tetragonal Mg4RhAg (P4/mmm, #123), substitutional lithium on the silver site, 1 of 4 replaced / r2SCAN / unit cell dimension a 3.241 angstrom / lattice constant c 10.26 angstrom / doped-site bond distance d_avg, averaged over the 8 nearest neighbours 2.842 angstrom / per-atom volume change ΔV/V0 0.343 %
orthorhombic MgCdTe2(110) (Pmc2_1, #26), t_film = 7.9 Å / r²SCAN+D4 / electron affinity χ 3.4 eV
orthorhombic MgCdZn3Te5(100) (Imm2, #44), t_film = 6.6 Å / LDA / surface energy per unit area 0.5 J/m2
orthorhombic La4Pt3Au (Pmm2, #25), neutral missing lanthanum atom (next to 2 Au and 5 Pt), 32-atom simulation cell / r²SCAN+SOC / DOS within ~0.4 eV of EF 0.710 states/eV per atom
monoclinic Hf5CN4(110) (C2/m, #12), t_film = 9.1 Å / HSE06 / work function 3.4 eV
triclinic trizinc diantimonide (Zn3Sb2) (P-1, #2), (100) slab, t_film = 12.7 Å / PBEsol / nearest-neighbor distance averaged over all atoms 2.581 angstrom / film thickness (nucleus to nucleus) 11.54 angstrom / closest atom–atom distance 2.484 angstrom
trigonal SnSi3 (P3m1, #156) / PBEsol / DOS within ~0.4 eV of EF 0.111 states/eV per atom
monoclinic Sr6Te3S2Se (C2, #5) / BLYP (remark: doubtful: it includes the strain energy of another functional's geometry) / enthalpy of mixing ΔH_mix from the C2/m end members Sr6S5Se and Sr6Te5Se 36.34 meV/atom
Ba2CaF6 (Immm), Sr substituting for Ba, 1 in 8 / PBEsol / substitutional energy -0.2 eV
rhombohedral TiCoSi4(11-20) (R-3m, #166), t_film = 9.0 Å / HSEsol / work function 4.6 eV
alpha-Sr2VO4 / PBEsol / DOS within ~0.4 eV of EF 0.299 states/eV per atom / spin polarisation in the vicinity of the Fermi level 68.34 % / maximum site-projected spin moment 0.713 μB
tetragonal IrPtNi3Al5 (P4mm, #99) / r2SCAN / unit cell dimension a 2.911 angstrom / lattice constant c 14.91 angstrom / density ρ 9.178 g/cc / nearest-neighbor distance averaged over all atoms 2.525 angstrom / closest atom–atom distance 2.486 angstrom
monoclinic VNi2 (C2/m, #12) / r2SCAN / DOS within ~0.4 eV of EF 0.825 states/eV per atom
trigonal HfTiAsP (P-3m1, #164), substitutional antimony on the arsenic site, 1 of 8 replaced / r²SCAN+rVV10 / DOS within ~0.4 eV of EF 0.330 states/eV per atom
triclinic gadolinium pyrogermanate (Gd2Ge2O7) (P1, #1), substitutional tin on the germanium site (site 4 of 4), 1 of 8 replaced / HISS / calculated maximum gap around the Fermi energy 5.970 eV / calculated energy of the lowest unoccupied state relative to the highest occupied state 5.970 eV / total magnetization of the cell 56 μB / maximum site-projected spin moment 6.945 μB
monoclinic Pt3Sn4(001) (C2/m, #12), t_film = 10.8 Å / HISS / calculated bandgap energy 0.0 eV